Crystal  Symmetry  Functional  Result
In2YCa  P4/mmm  DFT-r2SCAN  optical dielectric constant (real part, 633 nm) -1.4; imaginary part of the dielectric constant at a wavelength of 633 nm 27
SnTa3B2  P63/mmc  DFT-r2SCAN  volume 14.8 Å³/atom
NiCo2Fe  Cmme  DFT-r2SCAN  plasma frequency 6.53 eV; RMS Fermi velocity 6.01 ×10⁵ m/s; ρ0λ product 9.38 ×10⁻¹⁶ Ω m²; minimum plasma energy ħω_p 6.42 eV; ωp,max 6.63 eV; resistivity scaling figure of merit ρλ for the best axis 8.68 ×10⁻¹⁶ Ω m²
Sr4Hf3ZrO12  P-1  DFT-r2SCAN  second-order elastic constant C11 281 GPa; second-order elastic constant C12 115 GPa; second-order elastic constant C13 103 GPa; second-order elastic constant C22 285 GPa; second-order elastic constant C23 90.4 GPa; second-order elastic constant C33 301 GPa